According to optB86b-vdW, monoclinic Zr6InGa2N3 (C2/m) (lattice fixed to that of Zr6AlGa2N3) has a density of states within about 0.4 eV of the Fermi level of 0.393 states/eV per atom. At the vdW-DF level, trigonal HfV2Rh9 (P-3m1) (+0.8% isotropic strain within the (0001) plane) shows a density of states within about 0.4 eV of the Fermi level of 0.771 states/eV per atom. At the HSE06 level, AlPt (P4/mmm) shows a density of states within about 0.4 eV of the Fermi level of 0.272 states/eV per atom and a highest zone-centre vibration of the computed cell of 278.3 cm⁻¹. At the LDA level, BaMg2Ge2 (Fmmm) shows a density of states within about 0.4 eV of the Fermi level of 0.346 states/eV per atom. At the vdW-DF3-opt1 level, tetragonal PNbO4 (I41/a) shows a density of states within about 0.4 eV of the Fermi level of 0.481 states/eV per atom. At the vdW-DF3-opt1 level, tetragonal Mo2Si (I4/mcm) shows a density of states within about 0.4 eV of the Fermi level of 0.749 states/eV per atom. At the r2SCAN+SOC level, Cu10InSn (C2/m) (-1.6% biaxial strain in the (010) plane) shows a density of states within about 0.4 eV of the Fermi level of 0.267 states/eV per atom. At the v2-sregTM level, orthorhombic HfCu (Cmme) shows a density of states within about 0.4 eV of the Fermi level of 0.531 states/eV per atom.